When a neutral Ba vacancy (next to 8 Au and 4 Si) in Ba2Au3Si in Pmm2 (24-atom cell) is calculated with HSE06, the electronic density of states near the Fermi level (within about 0.4 eV) is 0.434 states/eV per atom.
We ran r2SCAN on an In-for-Ge substitution in Ge3Ti5 in P-31m, trigonal (1 in 18) and found that its electronic density of states near the Fermi level (within about 0.4 eV) is 0.680 states/eV per atom.
When a neutral Sc vacancy (site 3 of 3) in O2Sc5 in P-1, triclinic (28-atom cell) is calculated with HSE06, the electronic density of states near the Fermi level (within about 0.4 eV) is 0.633 states/eV per atom.
We ran r2SCAN on a Sn-for-Mg substitution (next to 6 Mg and 8 Sc) in AlMg5Sc6 in Cmmm, orthorhombic (1 in 15) and found that its electronic density of states near the Fermi level (within about 0.4 eV) is 0.837 states/eV per atom.
When As2La4SbTe in P2/m, monoclinic is calculated with r²SCAN+D4+SOC, the electronic density of states near the Fermi level (within about 0.4 eV) is 0.310 states/eV per atom.
We ran HSE06+D3(BJ) on the neutral I self-interstitial in ruthenium triiodide in P63/mcm, hexagonal (24-atom cell) (remark: doubtful: the cells may differ in a second way, such as a distortion that only some of them made, so their differences needn't come from the stated change) and found that its electronic density of states near the Fermi level (within about 0.4 eV) is 0.229 states/eV per atom.
We ran vdW-DF-cx on a neutral Al interstitial in TiAgAl3 in R3m (35-atom cell) and found that its electronic density of states near the Fermi level (within about 0.4 eV) is 0.473 states/eV per atom.
When Be substituting for Pt in Pt3In2 in P63/mmc (1 in 24) is calculated with HSE06, the electronic density of states near the Fermi level (within about 0.4 eV) is 0.192 states/eV per atom.
When a neutral Sc antisite on the Zn site (site 1 of 3) in Au4ScZn3 in P4/mmm, tetragonal (32-atom cell) is calculated with r2SCAN, the electronic density of states near the Fermi level (within about 0.4 eV) is 0.410 states/eV per atom.
We ran HSE06 on a Tl-for-In substitution in BiInSn in F-43m, cubic (1 in 8) and found that its electronic density of states near the Fermi level (within about 0.4 eV) is 0.328 states/eV per atom.
We ran OFR2 on a neutral Mg vacancy (next to 10 Mg and 2 Zn) in Mg5Zn in R32, rhombohedral (48-atom cell) (remark: doubtful) and found that its electronic density of states near the Fermi level (within about 0.4 eV) is 0.341 states/eV per atom.
When Pd2Ni in C2/m is calculated with r2SCAN, the electronic density of states near the Fermi level (within about 0.4 eV) is 0.838 states/eV per atom, the spin polarisation of the electronic states near the Fermi level is -55.71 % and the largest on-site spin moment is 1.147 μB.
We ran PBEsol on CoNb5 in P4/mmm, tetragonal and found that its electronic density of states near the Fermi level (within about 0.4 eV) is 1.098 states/eV per atom.
We ran r2SCAN on O4Zr3 in Fmmm, orthorhombic and found that its electronic density of states near the Fermi level (within about 0.4 eV) is 0.231 states/eV per atom.
When a neutral Sr antisite on the Li site in Li3Nb4O12Sr in Im-3, cubic (40-atom cell) is calculated with LDA, the electronic density of states near the Fermi level (within about 0.4 eV) is 0.174 states/eV per atom.
We ran rVV10 on Pt2SnU2 in P4/mbm, tetragonal and found that its electronic density of states near the Fermi level (within about 0.4 eV) is 2.002 states/eV per atom, its spin polarisation of the electronic states near the Fermi level is 66.68 % and its largest on-site spin moment is 1.936 μB.
We ran MGGAC on BFe6GeSi in P-6, hexagonal and found that its electronic density of states near the Fermi level (within about 0.4 eV) is 0.412 states/eV per atom, its spin polarisation of the electronic states near the Fermi level is -61.07 % and its largest on-site spin moment is 2.507 μB.
When In2Pd9Sb in P4/mmm, tetragonal is calculated with LDA, the electronic density of states near the Fermi level (within about 0.4 eV) is 0.621 states/eV per atom.
When famatinite-type AsCu3Se4 is calculated with LDA, the electronic density of states near the Fermi level (within about 0.4 eV) is 0.423 states/eV per atom.
We ran HISS on CNNbTi in I41md, tetragonal and found that its electronic density of states near the Fermi level (within about 0.4 eV) is 0.246 states/eV per atom.
When Rh substituting for Co (site 1 of 3) in TiRu2IrCo4 in C2/m (1 in 16) is calculated with r2SCAN, the electronic density of states near the Fermi level (within about 0.4 eV) is 1.168 states/eV per atom.
We ran r2SCAN on a neutral Pt vacancy (next to 4 Ag and 8 Pt) in AgHfPt6 in P4/mmm, tetragonal (32-atom cell) and found that its electronic density of states near the Fermi level (within about 0.4 eV) is 0.750 states/eV per atom.
We ran PBEsol on a Sc-for-Zr substitution (site 1 of 2) in ordered Zr0.8Ti0.2C in C2/m, monoclinic (1 in 12) and found that its electronic density of states near the Fermi level (within about 0.4 eV) is 0.188 states/eV per atom.
We ran HSE06 on a Ni-for-Pt substitution (site 2 of 4) in NbPt9Sc2 in P4/mmm, tetragonal (1 in 18) and found that its electronic density of states near the Fermi level (within about 0.4 eV) is 0.311 states/eV per atom.